DFT results

According to rev-vdW-DF2, a 4-atom Mn cluster on a free monolayer of MoS2, with one top S in 16 missing (lowest form found, unreacted with the surface) (remark: the same calculation in r2SCAN+rVV10 missed its lab check; each separated part has a vacancy of its own; rests on an intact structure that is metastable against reacting with the surface) has an E_(N−1) + E1 − EN (adsorbed clusters and isolated adatom) of -0.58 eV.